[rev-vdW-DF2] Ti4Mo2CoNi [I4/mmm]: ΔEf = -0.3 eV per atom
[HLE16] SiO2 [C2/m], Al substituting for Si (site 2 of 3), 1 in 12: M_tot per cell = 1 Bohr magnetons, largest on-site spin moment = 0.205 Bohr magnetons
[PBEsol+DMFT] Fe1 Nb6 Sn1 [Pm-3]: largest long-lived d-shell local moment in the paramagnetic state = 0.774 Bohr magnetons, maximum equal-time d-shell moment = 2.065 Bohr magnetons
[MACE-MPA-0 (machine-learned potential)] Si4 Ta3 Ti1 Zr1 [P2₁]: bulk elastic modulus = 191 GPa
[r²SCAN] Cs2 Hg3 Se4 [C2/m], neutral interstitial Cs, 36-atom simulation cell (remark: doubtful: the moment doesn't fit the electron count, so bands are partly filled on this k-mesh): M_tot per cell = 0.750 Bohr magnetons, largest on-site spin moment = 0.162 Bohr magnetons
[PBEsol] Ag6 Ba2 In1 [P-3m1] (remark: without LO-TO splitting): highest Γ-point phonon frequency = 133 cm⁻¹
[PET-OMAD-S (machine-learned potential)] cotunnite PbCl₂ (0 0 1) surface [Pnma], 14.9 Å thick layer: surface energy per unit area = 0.3 J/m^2
[r2SCAN+SOC] Al1 Cu3 La2 [P6₃/mmc], neutral La on the Al site, 36-atom supercell, elemental reference states (remark: doubtful: it includes the strain energy of another functional's geometry): formation energy = 2.8 eV
[PBEsol] Au3 Cu1 Ga2 [Pmmn]: N(E) within ~0.4 eV of EF = 0.321 states/eV per atom
[r²SCAN] orthorhombic TlO4Cl [Pnma], (100) surface, 9.3 Å film: conduction band minimum below the vacuum level = 2.0 eV
[HSE06] AgIn4 [I4/m], (001) surface, 7.3 Å film (remark: doubtful: it includes the strain energy of another functional's geometry): surface energy per unit area = 0.3 J/m^2
[WC] Fe1 Pd7 [Fmmm]: N(E) within ~0.4 eV of EF = 1.117 states/eV per atom, spin polarization near the Fermi level = -20.44 %, largest on-site spin moment = 3.319 Bohr magnetons
[HSEsol] SrCrMn2F8 [Cmmm], (100) surface, 3.5 Å film (remark: not the ground state): ionization potential (IP) = 4.2 eV
[r²SCAN] alpha-Ga₂O₃: lattice parameter along the a axis = 4.998 Å, lattice constant c = 13.47 Å, density = 6.407 g/cm3, average nearest-neighbour interatomic distance = 1.932 Å, mean interatomic distance between gallium and its 6 nearest neighbouring atoms = 2.004 Å; vs lab value: a = 4.979, c = 13.429 Å (α (corundum type), 297 K, X-ray diffraction), density = 6.44 g/cm³ (corundum, calculated from unit cell)
[r²SCAN] As2 Ge2 Sr1, neutral As vacancy in a sheet, 35-atom simulation cell: M_tot per cell = 1 Bohr magnetons, largest on-site spin moment = 0.097 Bohr magnetons
[r2SCAN+SOC] Ge1 In4 S3 [Pmmn] (remark: doubtful: it includes the strain energy of another functional's geometry): ΔEf = -0.4 eV per atom
[LDA] Ag3 Ga2 Zn3 (0 1 0) surface [C2/m], 6.8 Å thick layer: work function φ = 4.1 eV
[PBEsol] Hf1 Sb2 Sc1 Ti2 [I4mm], Mo at the Ti position, 1-in-10 replacement: ΔE_sub = 0.5 eV
[HSE06] Ga1 In1 N2 [Amm2], neutral Ga vacancy (site 1 of 2), 32-atom simulation cell: avg. 1NN radial relaxation around the defect (+ outward, − inward) = 0.303 Å, largest displacement magnitude among host-lattice atoms = 0.336 Å
[PBEsol] orthorhombic WP₂, Rh at the W position, 1-in-12 replacement: N(E) within ~0.4 eV of EF = 0.209 states/eV per atom
[HSE06] Pt2S2SeTe [Cm], neutral Cu interstitial, 36-atom cell, from the pure elements (remark: doubtful: it includes the strain energy of another functional's geometry): formation energy = 1.4 eV
[r2SCAN-L] Al4 Ni1 Pt3 [P4/mmm]: N(E) within ~0.4 eV of EF = 0.384 states/eV per atom
[r²SCAN] Ni6 Pd1 Pt2 (1 0 0) surface [P4₂/mnm], 3.8 Å thick layer: surface energy per unit area = 2.2 J/m^2
[r²SCAN] Ni2 Si1 [Pmmn], neutral Ni vacancy (12-fold site), 36-atom simulation cell, Si-rich chemical potentials: formation energy = 0.2 eV